{"formula": "CaCdHf₂O₆", "sg": "Imm2, no. 44", "xc": "DFT (PBEsol)", "electron band mass [mₑ]": 0.45}
{"formula": "Li₂BaGeSe₂S₂", "sg": "Fmm2, no. 42", "xc": "r2SCAN meta-GGA", "electron band mass [mₑ]": 0.43}
{"formula": "MgCd₅Se₄Te₂", "sg": "P31m, no. 157", "xc": "r2SCAN meta-GGA", "electron band mass [mₑ]": 0.13}
{"formula": "ordered Ta₀.₅Nb₀.₅AsO₅", "sg": "Amm2, no. 38", "xc": "HISS", "remark": "doubtful", "electron band mass [mₑ]": 2.23}
{"formula": "BaBi₂O₄", "sg": "Cmcm, no. 63", "xc": "SCAN+rVV10", "electron band mass [mₑ]": 0.61}
{"formula": "ordered Rb₁.₅K₀.₅Se", "sg": "P4̄m2, no. 115", "xc": "DFT (PBEsol)", "electron band mass [mₑ]": 0.31}
{"formula": "ordered Sn₀.₂₅Ge₀.₃₇₅Si₀.₃₇₅", "sg": "Cm, no. 8", "xc": "HSE06 hybrid DFT", "electron band mass [mₑ]": 0.20}
{"formula": "K₂HfCl₂Br₄", "sg": "C2/m, no. 12", "xc": "DFT (PBEsol)", "remark": "doubtful", "electron band mass [mₑ]": 1.46}
{"formula": "CuInZrSe₃", "sg": "P2₁/m, no. 11", "xc": "r²SCAN+rVV10", "remark": "doubtful: the gap is so narrow that the bands may be inverted", "electron band mass [mₑ]": 0.73}
{"formula": "ordered Cd₀.₅Zn₀.₅S₀.₇₅Se₀.₂₅", "sg": "Amm2, no. 38", "xc": "r2SCAN meta-GGA", "electron band mass [mₑ]": 0.16}
{"formula": "BaLaBS4", "sg": "C2/m", "xc": "r2SCAN meta-GGA", "electron band mass [mₑ]": 0.91}
{"formula": "HfSnSSe₃", "sg": "P3m1, no. 156", "xc": "r²SCAN+D3(BJ)", "electron band mass [mₑ]": 0.41}